First-principles data

Crystal; Symmetry; Case; lab value; Method; Remark; Formation energy per atom [eV per atom]
HfPtNiZn; I-4m2; -; -; mBEEF; doubtful: it includes the strain energy of another functional's geometry; -0.73
Ti3Mn5In; Imm2; -; -; vdW-DF-cx; doubtful: it includes the strain energy of another functional's geometry; -0.07
FePt4; I4/m; -; -; SevenNet-l3i5 (machine-learned potential); -; -0.10
chalcopyrite AgGaSe2; -; -; formation enthalpy = -239.4 kJ/mol, or -0.6203 eV/atom (298 K, EMF); HSE06; -; -0.59
Ba2OHI; C2/m; -; -; HSE06; -; -1.92
Zr3Ti5N8; R-3m; -; -; PET-OMAD-S (machine-learned potential); -; -1.93
GaAl3BAs5; R3m; -; -; r2SCAN+D4; -; -0.35
Pt2AgZn2; P4/mbm; -; -; PBEsol; -; -0.35
ZnInNO; Pmc21; -; -; PBEsol; -; -0.72
PdAsO4; I4_1md; -; -; r2SCAN; -; -0.83
Mg2YCu2Ge2; R-3m; -; -; BEEF-vdW; doubtful: it includes the strain energy of another functional's geometry; -0.36
Ta2Te3; P2_1/m; -; -; SCAN+rVV10; doubtful: it includes the strain energy of another functional's geometry; -0.27
SnSe; P2_1/m; ultrathin sheet, 1 layer; -; PET-MAD-S 1.6 (machine-learned potential); doubtful: it includes the strain energy of another functional's geometry; -0.36
BaSrS2O8; P-3m1; -; -; r2SCAN; -; -2.38
Hf3Ta3W2C8; P2/m; -; -; PBEsol; -; -0.62
In2AsPS6; Imm2; -; -; r2SCAN; -; -0.23
BaSi4O9; P-6c2; -; -; HSE06; -; -2.98
Bi2Te3; Pnma; ultrathin sheet, 1 layer; -; r2SCAN+rVV10; doubtful: it includes the strain energy of another functional's geometry; -0.13
Ca2AgC; Cmcm; -; -; PET-MAD-S 1.6 (machine-learned potential); -; 0.22
GaAl4P2Sb2As; C2; -; -; HSE06; -; -0.44
In2Ga7BN10; P1; -; -; PBEsol; doubtful: it relaxed to a cell whose proportions differ from the given one's by over 8%; -0.45
Ba2Sc2Cu2Te3Se3; Cm; -; -; BEEF-vdW; doubtful: it includes the strain energy of another functional's geometry; -1.32
Sr2SnTe3; C2/c; -; -; PET-MAD-S 1.6 (machine-learned potential); -; -1.44
MgLi2SiSeS3; Cm; -; -; PET-OMat-S (machine-learned potential); -; -1.12